Simulation summary

LaNiSi (P6_3/mmc)
functional: DFT-r2SCAN
d_NN(Ni–Si): 2.33 angstrom
d_NN(La–Ni): 3.20 angstrom

Y2Cr3O12 (P-1)
functional: DFT-r2SCAN
d_NN(Cr–O): 1.61 angstrom
d_NN(Y–O): 2.29 angstrom

SrAlOsO6 (P312)
functional: DFT-r2SCAN
d_NN(Os–O): 1.88 angstrom
d_NN(Al–O): 1.89 angstrom
d_NN(Sr–O): 2.54 angstrom

PdPt3In (Pnma)
functional: DFT-r2SCAN
d_NN(Pt–In): 2.79 angstrom
NN Pt–Pt separation: 2.79 angstrom
d_NN(Pd–Pt): 2.80 angstrom

RbNiU2S4 (Cmcm)
functional: DFT-r2SCAN
d_NN(Ni–S): 2.26 angstrom
d_NN(U–S): 2.67 angstrom
d_NN(Rb–S): 3.22 angstrom

K2Po(OH)6 (R-3)
functional: DFT-r2SCAN
d_NN(O–H): 0.98 angstrom
d_NN(Po–O): 2.26 angstrom
d_NN(K–O): 2.81 angstrom

Y2AgZn3Ga4 (P-4m2)
functional: DFT-r2SCAN
d_NN(Zn–Ga): 2.38 angstrom
d_NN(Ag–Ga): 2.56 angstrom
d_NN(Y–Zn): 3.15 angstrom

Li2CdSnBr6 (R3)
functional: r²SCAN+rVV10
d_NN(Li–Br): 2.64 angstrom
d_NN(Cd–Br): 2.74 angstrom
d_NN(Sn–Br): 2.93 angstrom

(C6H8N2)(C6Br2F4) (P-1)
functional: r²SCAN+rVV10
d_NN(C–H): 1.08 angstrom
d_NN(C–F): 1.33 angstrom
d_NN(C–N): 1.33 angstrom
NN C–C separation: 1.39 angstrom
d_NN(C–Br): 1.88 angstrom

TiTaNi6 (P-6m2)
functional: DFT-r2SCAN
NN Ni–Ni separation: 2.46 angstrom
d_NN(Ta–Ni): 2.54 angstrom
d_NN(Ti–Ni): 2.54 angstrom

MnTiO3 (C2/m)
functional: r²SCAN+U
d_NN(Ti–O): 1.82 angstrom
d_NN(Mn–O): 2.13 angstrom

La2RuCu3 (Cm)
functional: DFT-r2SCAN
NN Cu–Cu separation: 2.46 angstrom
d_NN(Ru–Cu): 2.52 angstrom
d_NN(La–Ru): 2.85 angstrom
d_NN(La–Cu): 2.98 angstrom